DFT (PBE) gives a (100)-oriented surface of SrCoNiAs2 in I-4m2, tetragonal (4.0-Å-thick slab) (remark: doubtful) a largest spin moment on one atom of 0.592 μB.